Computed values

Task: estimate the Boltzmann equation in r²SCAN+rVV10 result for Rb2Tl2HgMn5Te8 in P21212 (temperature: 300).
Answer: mean fractional phonon linewidth at T = 300 K from r²SCAN Boltzmann transport calculations 7.47 % and r2SCAN BTE coherent share of κ_lat at 300 K 52.98 %

Task: estimate the Boltzmann equation in r²SCAN+rVV10 result for CuPd2O3 in Cccm (temperature: 300).
Answer: mean fractional phonon linewidth at T = 300 K from r²SCAN Boltzmann transport calculations 0.45 % and r2SCAN BTE coherent share of κ_lat at 300 K 0.80 %

Q: What does Boltzmann equation in r²SCAN give for Ba9Mn7O21 in R-3c (temperature: 300)?
A: The mean fractional phonon linewidth at T = 300 K from r²SCAN Boltzmann transport calculations is 3.07 % and the r2SCAN BTE coherent share of κ_lat at 300 K is 24.60 %.

Task: estimate the Boltzmann equation in r²SCAN result for Mg2IrTcO6 in P21/c (temperature: 300).
Answer: mean fractional phonon linewidth at T = 300 K from r²SCAN Boltzmann transport calculations 3.10 % and r2SCAN BTE coherent share of κ_lat at 300 K 16.48 %